According to optB88-vdW on rev-vdW-DF2 geometries, an ordered monolayer of the phosphonic acid C18H39O3P (R-PO(OH)2 → RPO3* + H2, R = octadecyl) on adsorbate-free Ni(111) surface (4.81 × 10¹⁴ molecules/cm², 1 per cell) (remark: not checked against measurements) has a reaction energy per molecule (from the uncoated surface and the gas, negative if favourable) of -2.91 eV.